DFT results

formula, symmetry, system, method, remark, surface energy [J/m2]
hexagonal AsF5(21-31) slab, P6_3/mmc, -, r²SCAN+rVV10, -, 0.11
tetragonal LaPdCuSi2(112) slab, I-4m2, -, DFT-r2SCAN, -, 1.28
rocksalt PbPo(110) slab, -, -, r²SCAN+rVV10, -, 0.41
triclinic Na13Pb2(-211) slab, P-1, -, DFT-r2SCAN, -, 0.27
tetragonal SrSeO4(101) slab, I4_1/a, -, DFT-r2SCAN, -, 0.63
trigonal Bi3SeS2(0001) slab, P-3m1, -, r²SCAN+D4, -, 0.12
orthorhombic TaNiB2(001) slab, Pnma, non-spin-polarized, DFT-r2SCAN, -, 2.95
hexagonal ScGaO3(10-10) slab, P6_3cm, -, DFT-r2SCAN, -, 1.36
monoclinic In2GeI8(111) slab, C2/m, -, r²SCAN+rVV10, -, 0.16
MgZn3S4, P-43m, (331) surface, DFT-r2SCAN, -, 0.77
monoclinic MgZn2Te3(13-3) slab, Cc, -, r²SCAN+rVV10, -, 0.44
Si2BP, I212121, (010) surface, DFT-r2SCAN, -, 1.58
triclinic Li2BiSe3(001) slab, P-1, -, DFT-r2SCAN, -, 0.29
Ga2S3, R-3c, (10-11) surface, DFT-r2SCAN, -, 0.19
rhombohedral AuSiP(11-20) slab, R3m, -, DFT-r2SCAN, -, 0.88
Mn2Fe, I4/mmm, (110) surface, DFT-r2SCAN, -, 1.83
tetragonal Cr3GeN(210) slab, P-42_1m, -, DFT-r2SCAN, -, 1.52
rhombohedral Ir2Si3(11-26) slab, R-3c, -, DFT-r2SCAN, -, 1.24
trigonal Mg2Rh3Bi(11-20) slab, P-3m1, -, DFT-r2SCAN, -, 1.20
orthorhombic LiAg2F4(110) slab, Fddd, -, DFT-r2SCAN, -, 0.39
orthorhombic Pr4CoSn8(101) slab, Pmm2, -, DFT-r2SCAN, -, 0.89
wurtzite MgTe(20-21) slab, P6_3mc, -, DFT-r2SCAN, may be polar, 0.49
CaNbO4, P-1, (001) surface, DFT-r2SCAN, -, 0.95
cubic Ni7O8(210) slab, Fm-3m, -, r²SCAN+U, may be polar, 1.76
cubic K3SbS3(111) slab, P2_13, -, r²SCAN+rVV10, -, 0.40
orthorhombic VMnB3(131) slab, Cmcm, -, DFT-r2SCAN, -, 2.44
orthorhombic Mn3Fe(012) slab, Pmmm, -, DFT-r2SCAN, -, 1.92
tetragonal NaClF4(213) slab, I4/mcm, -, DFT-r2SCAN, may be polar, 0.32
As16S17, P2, (210) surface, r²SCAN+rVV10, -, 0.16
A15 Nb3Ga(211) slab, -, -, DFT-PBEsol, -, 2.14
monoclinic Ag3F8(11-1) slab, P2_1/c, -, DFT-r2SCAN, -, 0.23
Ti3Nb2Mo, P21/m, (10-1) surface, DFT-r2SCAN, -, 2.16